Simulation summary

At the TASK level, interstitial H near the interfaces of the Hf0.5Zr0.5O2/SiO2/Si(001) structure (0.7 Å into the amorphous SiO2 from interface 2, the first interface of SiO2 with Hf0.5Zr0.5O2, bonded to 1 O at charge +1, bonded to 1 Hf + 1 Zr at charge -1) (remark: one site in one model; shallow levels aren't counted; its depth differs with its charge) shows an equilibrium trap charge state with E_F at E_v of Si of 1 e and a defect charge state with the Fermi level at the Si conduction band edge of -1 e. At the HISS level, an O vacancy near the interface of Si4O5N2 on Si(001) (4.7 Å into the amorphous Si4O5N2 from interface 1) (remark: one site in one model; shallow levels aren't counted; the defect moves or rebonds away from this site; its rebonding leaves an atom further out short of a bond) shows an equilibrium trap charge state with E_F at E_v of Si of 1 e and a defect charge state with the Fermi level at the Si conduction band edge of 0.00 e. According to TASK, a Si dangling bond (backed by three Si) with B in place of the Si near the interface of HfO2 on Si(001) (0.7 Å into the Si from interface 2, the lower (001) face of Si against HfO2) (remark: one site in one model; shallow levels aren't counted) has an equilibrium trap charge state with E_F at E_v of Si of 0.00 e and a defect charge state with the Fermi level at the Si conduction band edge of -1 e.